compound	symmetry	system	measured	method	remark	result
Zn2MgCdSe4	P-42m	biaxial ε_∥ = +0.8%, (110) plane	-	PET-OMat-S (machine-learned potential)	-	volume 26.2 Å³/atom
Y2CH2	I-4m2	-	-	r²SCAN	-	lowest optical phonon at the zone centre (negative if imaginary) 133.8 cm⁻¹
rutile TiO2	P42/mnm	-	band gap 3.02 eV (rutile)	GFN1-xTB (tight binding)	-	calculated band gap 1.49 eV
PbMnBaAs	Imm2	-	-	MACE-MPA-0 (machine-learned potential)	-	volume 29.2 Å³/atom
PbCdSeTe	Pmm2	-	-	PW91	-	volume 38.0 Å³/atom
PtPb4	Ccce	on the lattice of PtSn4	-	GGA-PBE	doubtful	density of states within about 0.4 eV of the Fermi level 0.388 states/eV per atom
orthorhombic calcium difluoride	-	-1% uniaxial strain parallel to [010]	-	GGA-PBEsol	-	mean electron effective mass 0.54 m_e
NaLi2F3	Immm	at 6 GPa	-	HSE06@PBE	-	calculated band gap 10.42 eV
2H-ScCuO2	P63/mmc	at 3 GPa	ScCuO2 (phase not stated) at ambient pressure: optical gap 3.3 eV	LDA (VWN)	-	calculated band gap 2.35 eV
LiPd	R-3m	-	-	GGA-PBEsol	-	formation energy -0.39 eV/atom
WNi	Pmm2	(001)-plane biaxial strain: -1.5%, cell clamped out of plane	-	GGA-PBEsol	-	density of states within about 0.2 eV of the Fermi level 0.878 states/eV per atom; energy relative to the unstrained cell 12.24 meV/atom; mean in-plane stress, positive in tension -10.12 GPa
SiGe	P-6m2	biaxial ε_∥ = -0.8%, (0001) plane	-	r²SCAN	-	strain normal to the (0001) plane 0.217 %